First-principles data

| compound | symmetry | case | theory | remark | result |
|---|---|---|---|---|---|
| AlO6Sr2Ta | P4/mmm, No. 123 | +2% (001) biaxial strain | PBEsol | doubtful | harmonic mean of the directional hole effective masses 1.248 m₀ |
| ordered WSe1.75Te0.25 | P3m1, No. 156 | -1.5% (0001) biaxial strain | PBE | - | harmonic mean of the directional hole effective masses 1.403 m₀ |
| Cl2IK3 | P-6m2, No. 187 | under 6 GPa pressure | LDA | - | harmonic mean of the directional hole effective masses 0.730 m₀ |
| InGa2P3 | Cm | +2.25% uniaxial strain along [100], other dimensions held | PBE | - | harmonic mean of the directional hole effective masses 0.229 m₀ |
| ordered Mg0.5Zn0.5O | P-3m1, No. 164 | - | optB86b-vdW+U | doubtful | harmonic mean of the directional hole effective masses 1.632 m₀ |
| MoS5SeW2 | Cm, No. 8 | uniaxial strain ε = -1% along [010] | PBE+D3(BJ) | - | harmonic mean of the directional hole effective masses 0.702 m₀; elastic strain energy 1.331 meV atom⁻¹; uniaxial normal stress (compression negative) -2.309 GPa |
| O4Sn3Zn | I4mm, No. 107 | - | PBE+U+D3(BJ)-ATM | - | harmonic mean of the directional hole effective masses 1.186 m₀ |
| ordered AlP0.2As0.8 | R3m, No. 160 | - | vdW-DF-cx | - | harmonic mean of the directional hole effective masses 0.262 m₀ |
| MgPb2S2Se | P3m1, No. 156 | - | revTPSS | - | harmonic mean of the directional hole effective masses 0.688 m₀ |
| LaO8Si2Ta | I-4m2, No. 119 | - | PBEsol | doubtful | harmonic mean of the directional hole effective masses 1.244 m₀ |
| ordered Ge1.5Si1.5N4 | Pm, No. 6 | uniaxial strain ε = -1% along [001] | PBEsol | - | harmonic mean of the directional hole effective masses 1.281 m₀; elastic strain energy 0.909 meV atom⁻¹; uniaxial normal stress (compression negative) -2.430 GPa |
| Br4GePb | C2/m, No. 12 | - | PBEsol | doubtful | harmonic mean of the directional hole effective masses 1.375 m₀ |
| RbNa5S6 | Amm2 | +3% biaxial strain in the (010) plane, other dimensions held | PBEsol | - | harmonic mean of the directional hole effective masses 1.232 m₀ |
| HfO9Sr3Ti2 | P4/mmm, No. 123 | - | PBE | doubtful | harmonic mean of the directional hole effective masses 1.443 m₀ |
| ordered Ti0.5Hf0.5SnO4 | P-1, No. 2 | - | BLYP | - | harmonic mean of the directional hole effective masses 1.853 m₀ |
| ordered Mg0.1Cd0.1Zn0.8Se | P3m1, No. 156 | +3% (10-10) biaxial strain | r²SCAN | - | harmonic mean of the directional hole effective masses 0.485 m₀; elastic strain energy 13.61 meV atom⁻¹; average in-plane stress (tensile positive) 3.091 GPa |